Simulation summary

caesium hexafluorophosphate [Fm-3m] / r²SCAN0 / calculated smallest direct gap 10.65 eV / ρ 2.37 g/cc / decomposition energy (negative if stable) 35 meV atom⁻¹